First-principles data

ZnO–Mg0.25Cd0.125Zn0.625O heterointerface, coherently strained to (0001)-oriented ZnO by HSE06+SOC => electron barrier from the first layer into the second -0.00606 eV, calculated first layer's gap 2.47 eV, calculated second layer's gap 2.68 eV